DFT results

| Formula | Space group | Case | Functional | Remark | Result | measured |
|---|---|---|---|---|---|---|
| F₂NbS₂ | P-1 | - | r2SCAN+rVV10 | - | theoretical widest gap in the density of states around EF 1.769 eV; theoretical gap between the highest occupied and lowest unoccupied levels 1.769 eV | - |
| AlAs₆B₃Ga₂ | P1 | Te substituting for As (TeAs) (site 5 of 6), substituted fraction x = 1/24 | HSE06 | - | theoretical widest gap in the density of states around EF 0.919 eV; theoretical gap between the highest occupied and lowest unoccupied levels 0.000 eV | - |
| C₃Sc₄ | I-43d | Fe substituting for Sc (FeSc), substituted fraction x = 1/16 | M06-2X | doubtful: the moment doesn't fit the electron count, so bands are partly filled on this k-mesh | theoretical widest gap in the density of states around EF 0.989 eV; theoretical gap between the highest occupied and lowest unoccupied levels 0.000 eV; cell spin magnetic moment 3.25 μB; largest local magnetic moment (spin contribution) 3.165 μB | - |
| Ag₂B₂MnO₆ | R-3 | Ge substituting for B (GeB), substituted fraction x = 1/8 | vdW-DF-cx | doubtful | theoretical widest gap in the density of states around EF 0.565 eV | - |
| Ga3AlP2Sb2 | C2 | - | HSE06 | - | theoretical widest gap in the density of states around EF 1.625 eV; theoretical gap between the highest occupied and lowest unoccupied levels 1.625 eV | - |
| ordered Sn₀.₂Si₀.₈C | P3m1 | B substituting for Si (BSi) (site 1 of 4), substituted fraction x = 1/16 | PBEsol | - | theoretical widest gap in the density of states around EF 1.084 eV; theoretical gap between the highest occupied and lowest unoccupied levels 0.000 eV | - |
| CaMnF6 | Fm-3m | - | PBEsol+U | - | theoretical widest gap in the density of states around EF 3.153 eV; theoretical gap between the highest occupied and lowest unoccupied levels 3.153 eV | - |
| ZrCuSiAs-type AsLaOZn | P4/nmm | Sb substituting for As (SbAs), 12.5% Sb doping | HSE06 | - | theoretical widest gap in the density of states around EF 1.223 eV; theoretical gap between the highest occupied and lowest unoccupied levels 1.223 eV | undoped AsLaOZn (P4/nmm): optical gap 1.5 eV (direct allowed; weak absorption tail below 3 eV, assigned with bulk data and calculations, optical absorption) |
| Rb2PoCl6 | I4/m | V substituting for Po, 1 in 4 | DD-r2SCANH | doubtful | theoretical widest gap in the density of states around EF 3.465 eV | - |
| FePSe | P21/c | Pb substituting for P, 1 in 12 | HSE06 | - | theoretical widest gap in the density of states around EF 0.467 eV; theoretical gap between the highest occupied and lowest unoccupied levels 0.000 eV | - |
| B₃LiN₆Sr₄ | Im-3m | Ba substituting for Sr (BaSr), substituted fraction x = 1/16 | OFR2 | - | theoretical widest gap in the density of states around EF 2.199 eV; theoretical gap between the highest occupied and lowest unoccupied levels 2.199 eV | - |
| Ga₂HfMgO₆ | R3 | - | GLLB-SC | - | theoretical widest gap in the density of states around EF 6.228 eV; theoretical gap between the highest occupied and lowest unoccupied levels 6.228 eV | - |
| F₆Fr₃Ir | Fm-3m | neutral Ir vacancy (VIr), calculated in a cell of 40 atoms | r2SCAN | - | theoretical widest gap in the density of states around EF 2.971 eV; theoretical gap between the highest occupied and lowest unoccupied levels 0.000 eV | - |
| AsCd₆S₂Se₅Zn₂ | P3m1 | widely separated impurity pair | PBEsol0 | doubtful: the moment doesn't fit the electron count, so bands are partly filled on this k-mesh | theoretical widest gap in the density of states around EF 0.657 eV; theoretical gap between the highest occupied and lowest unoccupied levels 0.000 eV; cell spin magnetic moment 1 μB; largest local magnetic moment (spin contribution) 0.291 μB | - |
| AgCdLaP₂ | P3m1 | - | HSE06 | - | theoretical widest gap in the density of states around EF 1.185 eV; theoretical gap between the highest occupied and lowest unoccupied levels 1.185 eV | - |
| BaO₁₆Ta₆ | Amm2 | P substituting for O (PO) (site 10 of 10), 3.12% P doping | HSE06 | - | theoretical widest gap in the density of states around EF 1.993 eV; theoretical gap between the highest occupied and lowest unoccupied levels 1.993 eV; cell spin magnetic moment 1 μB; largest local magnetic moment (spin contribution) 0.554 μB | - |